Task: estimate the r2SCAN+U result for monoclinic BiMnO3 [P21/c, monoclinic].
Answer: V/N 12.3 A^3/atom

Task: estimate the r2SCAN result for Ru2WO6 [I41/amd].
Answer: calculated density 6.19 g/cm³, decomposition energy (negative if stable) 284 meV per atom and atomisation energy per atom 5.52 eV atom⁻¹

Q: What does r2SCAN+U give for rhombohedral SrBiCoSbO6 [R3, rhombohedral]?
A: The computed band gap Eg is 3.03 eV.

Task: estimate the HSE06 with spin-orbit coupling result for Si2BAs [C222].
Answer: computed band gap Eg 0.17 eV

Q: What does r2SCAN give for Ti5NbNi4 [P4/m]?
A: The ΔEf is -0.28 eV atom⁻¹.

Q: What does r2SCAN give for SrMgSi2F12 [P-3]?
A: The calculated density is 3.41 g/cm³, the decomposition energy (negative if stable) is 24 meV per atom and the atomisation energy per atom is 5.12 eV atom⁻¹.

Task: estimate the PBEsol result for the (112) surface of Ca2NiCoN2 [P42/mnm].
Answer: specific surface energy 1.41 J/m2

Q: What does r2SCAN give for monoclinic GaGeSi2N5 [Cm, monoclinic]?
A: The net magnetic moment μ is 0.00 μ_B/atom.

Q: What does r2SCAN give for orthorhombic Cu2Ga5O2N [Cmm2, orthorhombic]?
A: The calculated density is 6.51 g/cm³, the decomposition energy (negative if stable) is 197 meV per atom, the atomisation energy per atom is 3.93 eV atom⁻¹ and the DOS(EF) is 0.11 per eV per atom.

Task: estimate the r2SCAN result for the monoclinic Sn2Ge (10-1) surface [C2/m, monoclinic].
Answer: specific surface energy 0.88 J/m2

Q: What does r2SCAN give for cubic Ti3MnFe4Co4Si4 [Fm-3m, cubic]?
A: The bulk modulus B is 238 GPa.

Q: What does r2SCAN+U give for tetragonal Sr8YV3O16 [P4/m, tetragonal]?
A: The maximum magnetic moment on an individual atom is 0.77 Bohr magnetons, the magnetisation μ0M is 0.00 T and the E(lowest non-FM order) − E(FM) is -62 meV per magnetic atom.

Task: estimate the r2SCAN result for La2CuSiN4 [C2/m].
Answer: V/N 14.7 A^3/atom

Task: estimate the r2SCAN result for Bi2TeO6 [Cmce].
Answer: V/N 13.4 A^3/atom

Q: What does r2SCAN give for BaLaFe4As4 [P4/mmm]?
A: The net magnetic moment μ is 0.00 μ_B/atom.

Q: What does r2SCAN+U give for Ac2FeAlO6 [P4/nbm]?
A: The calculated density is 8.68 g/cm³ and the decomposition energy (negative if stable) is 7 meV per atom.

Q: What does r2SCAN+rVV10 give for Pd5Te4 [P2/c]?
A: The net magnetic moment μ is 0.00 μ_B/atom.

Task: estimate the r2SCAN result for hexagonal La2HfO4 [P63/mmc, hexagonal].
Answer: calculated density 7.74 g/cm³, decomposition energy (negative if stable) 207 meV per atom, atomisation energy per atom 6.93 eV atom⁻¹ and DOS(EF) 0.42 per eV per atom

Q: What does r2SCAN+D4 give for 1T-VSe2?
A: The calculated density is 5.57 g/cm³, the decomposition energy (negative if stable) is 13 meV per atom and the DOS(EF) is 0.44 per eV per atom.

Q: What does r2SCAN give for trigonal Cd2Sc2O5 [P-3, trigonal]?
A: The ΔEf is -2.61 eV atom⁻¹.

Task: estimate the r2SCAN result for zincblende FeAs.
Answer: ΔEf 0.21 eV atom⁻¹
Measurements on FeAs (westerveldite, Pnma) find a formation enthalpy of -43.51 kJ/mol (298.15 K).

Task: estimate the r2SCAN+U result for orthorhombic Al3MoO6 [Pna21, orthorhombic].
Answer: maximum magnetic moment on an individual atom 1.75 Bohr magnetons, magnetisation μ0M 0.00 T and E(lowest non-FM order) − E(FM) -6 meV per magnetic atom

Task: estimate the r2SCAN+rVV10 result for the triclinic C13Sb2H2Br6 (001) surface [P-1, triclinic].
Answer: specific surface energy 0.13 J/m2

Task: estimate the r2SCAN result for triclinic Ag2GaBO4 [P1, triclinic].
Answer: ΔEf -1.47 eV atom⁻¹

Task: estimate the r2SCAN result for tetragonal BaCo2C2 [P4/mbm, tetragonal].
Answer: calculated density 5.31 g/cm³, atomisation energy per atom 5.15 eV atom⁻¹ and DOS(EF) 0.25 per eV per atom

Q: What does r2SCAN+rVV10 give for tetragonal Sc2Bi [P4/nmm, tetragonal]?
A: The ΔEf is -0.68 eV atom⁻¹.

Task: estimate the r2SCAN result for Cs2Ag4CdFe6F26 [C2/m].
Answer: shear modulus of elasticity 20 GPa and Young's modulus of elasticity 52 GPa

Task: estimate the r2SCAN result for orthorhombic Sc2GaN3 [Imm2, orthorhombic].
Answer: V/N 11.9 A^3/atom

Task: estimate the DD-RSH-CAM result for monoclinic MgCN2 [C2/m, monoclinic].
Answer: computed band gap Eg 6.25 eV

Q: What does r2SCAN+rVV10 give for the monoclinic Co2PdTa4Se12 (20-1) surface [C2/m, monoclinic] (without spin polarization)?
A: The specific surface energy is 0.18 J/m2.

Task: estimate the r2SCAN result for rhombohedral Sc5C2 [R-3m, rhombohedral] (remark: the magnetic order is undecided).
Answer: maximum magnetic moment on an individual atom 0.49 Bohr magnetons, magnetisation μ0M 0.09 T, magnitude of the spin polarization at the Fermi level 27 % and E(lowest non-FM order) − E(FM) 1 meV per magnetic atom

Q: What does r2SCAN+rVV10 give for orthorhombic MgIrAs2Se6 [Pca21, orthorhombic]?
A: The ΔEf is -0.43 eV atom⁻¹.